Computed values

[ωB97X-D3(BJ)] protonolysis reaction Sn(CH3)3(OH)(g) + H2O(g) → Sn(CH3)2(OH)2(g) + CH4(g): r(Sn–C) of the reacting bond in the first reactant = 2.13 Å, Mayer's bond order for the reacting tin-carbon bond in the first-listed reactant = 1.02, Hirshfeld stockholder charge of the first reactant's tin atom = 0.59 e, reacting H-O bond distance in reactant 2 = 0.96 Å, Mayer bond order of the reacting H-O bond in the second reactant = 1.00